DFT results

When cubic MgIrPtAl (space group No. 216) is calculated with r2SCAN, the iridium 5d occupation number per atom is 8.4, the occupied Ir 5d band centre relative to EF is -3.25 eV, the platinum 5d occupation number per atom is 9.2, the occupied Pt 5d band centre relative to EF is -4.47 eV, the aluminum 3p occupation number per atom is 2.5 and the occupied Al 3p band centre relative to EF is -4.79 eV. When tetragonal PaPuSe₄ (space group No. 123) is calculated with r²SCAN+rVV10, the selenium 4p occupation number per atom is 4.3 and the occupied Se 4p band centre relative to EF is -3.20 eV. When TaSb3O8 (space group Pc) is calculated with r2SCAN, the tantalum 5d occupation number per atom is 2.3, the barycentre of the filled part of the Ta 5d band referenced to the valence band edge Ev is -4.14 eV, the antimony 5s occupation number per atom is 1.3, the barycentre of the filled part of the Sb 5s band referenced to the valence band edge Ev is -6.37 eV, the antimony 5p occupation number per atom is 1.3 and the barycentre of the filled part of the Sb 5p band referenced to the valence band edge Ev is -4.15 eV. When monoclinic ordered RbI₀.₂Cl₀.₈ (space group No. 12) is calculated with r²SCAN+rVV10, the rubidium 4p occupation number per atom is 6.0, the barycentre of the filled part of the Rb 4p band referenced to the valence band edge Ev is -9.28 eV, the iodine 5p occupation number per atom is 5.7, the barycentre of the filled part of the I 5p band referenced to the valence band edge Ev is -0.45 eV, the chlorine 3p occupation number per atom is 5.8 and the barycentre of the filled part of the Cl 3p band referenced to the valence band edge Ev is -1.37 eV. We ran r2SCAN on tetragonal ordered Hf₀.₅Zr₀.₅Al (space group No. 123) and found that its hafnium 5d occupation number per atom is 3.1, its occupied Hf 5d band centre relative to EF is -1.92 eV, its zirconium 4d occupation number per atom is 3.3, its occupied Zr 4d band centre relative to EF is -1.82 eV, its aluminum 3p occupation number per atom is 2.2 and its occupied Al 3p band centre relative to EF is -2.82 eV. We ran r2SCAN on hexagonal BaGaSn (space group No. 194) and found that its tin 5s occupation number per atom is 1.4, its occupied Sn 5s band centre relative to EF is -7.51 eV, its tin 5p occupation number per atom is 3.2 and its occupied Sn 5p band centre relative to EF is -2.36 eV. We ran r2SCAN on Ga2AsS4 (space group P4/nnc) and found that its gallium 4s occupation number per atom is 0.9, its barycentre of the filled part of the Ga 4s band referenced to the valence band edge Ev is -7.38 eV, its gallium 4p occupation number per atom is 1.6, its arsenic 4s occupation number per atom is 1.9, its barycentre of the filled part of the As 4s band referenced to the valence band edge Ev is -9.57 eV and its arsenic 4p occupation number per atom is 2.7. When trigonal TlAgSeCl₆ (space group No. 149) is calculated with r²SCAN+rVV10, the chlorine 3p occupation number per atom is 5.3 and the barycentre of the filled part of the Cl 3p band referenced to the valence band edge Ev is -2.63 eV. When monoclinic ordered Rb₀.₅Li₀.₅BiMo₂O₈ (space group No. 15) is calculated with r2SCAN, the rubidium 4p occupation number per atom is 6.0, the barycentre of the filled part of the Rb 4p band referenced to the valence band edge Ev is -7.83 eV, the bismuth 6s occupation number per atom is 1.8, the barycentre of the filled part of the Bi 6s band referenced to the valence band edge Ev is -7.93 eV, the bismuth 6p occupation number per atom is 1.1 and the barycentre of the filled part of the Bi 6p band referenced to the valence band edge Ev is -4.09 eV. We ran r2SCAN on orthorhombic VRhIr₄ (space group No. 65) and found that its vanadium 3d occupation number per atom is 3.8, its occupied V 3d band centre relative to EF is -2.55 eV, its rhodium 4d occupation number per atom is 8.1, its occupied Rh 4d band centre relative to EF is -3.49 eV, its iridium 5d occupation number per atom is 7.9 and its occupied Ir 5d band centre relative to EF is -3.66 eV. We ran r2SCAN on orthorhombic MgPdGa (space group No. 62) and found that its palladium 4d occupation number per atom is 9.4, its occupied Pd 4d band centre relative to EF is -3.55 eV, its gallium 4s occupation number per atom is 1.3, its occupied Ga 4s band centre relative to EF is -6.67 eV, its gallium 4p occupation number per atom is 2.6 and its occupied Ga 4p band centre relative to EF is -3.25 eV. We ran r2SCAN on tetragonal Mg₂Ga₂Al (space group No. 127) and found that its gallium 4s occupation number per atom is 1.3, its occupied Ga 4s band centre relative to EF is -6.56 eV, its gallium 4p occupation number per atom is 2.8, its occupied Ga 4p band centre relative to EF is -3.23 eV, its aluminum 3p occupation number per atom is 2.5 and its occupied Al 3p band centre relative to EF is -3.54 eV. When monoclinic In₃HfF₇ (space group No. 8) is calculated with r2SCAN, the fluorine 2p occupation number per atom is 5.5 and the barycentre of the filled part of the F 2p band referenced to the valence band edge Ev is -4.83 eV. When rhombohedral RuRh₂Pt (space group No. 166) is calculated with r2SCAN, the ruthenium 4d occupation number per atom is 7.1, the occupied Ru 4d band centre relative to EF is -3.30 eV, the rhodium 4d occupation number per atom is 8.1, the occupied Rh 4d band centre relative to EF is -3.09 eV, the platinum 5d occupation number per atom is 8.9 and the occupied Pt 5d band centre relative to EF is -3.75 eV. When orthorhombic C₆H₁₂CuN₂O₈ (space group No. 43) is calculated with r²SCAN+rVV10, the carbon 2p occupation number per atom is 2.2, the barycentre of the filled part of the C 2p band referenced to the valence band edge Ev is -6.20 eV, the oxygen 2p occupation number per atom is 4.7 and the barycentre of the filled part of the O 2p band referenced to the valence band edge Ev is -4.01 eV. We ran r²SCAN+U on triclinic LiPu₄O₁₂ (space group No. 2) and found that its plutonium 6d occupation number per atom is 1.4, its barycentre of the filled part of the Pu 6d band referenced to the valence band edge Ev is -4.00 eV, its plutonium 5f occupation number per atom is 4.8, its barycentre of the filled part of the Pu 5f band referenced to the valence band edge Ev is -1.98 eV, its oxygen 2p occupation number per atom is 4.4 and its barycentre of the filled part of the O 2p band referenced to the valence band edge Ev is -3.16 eV.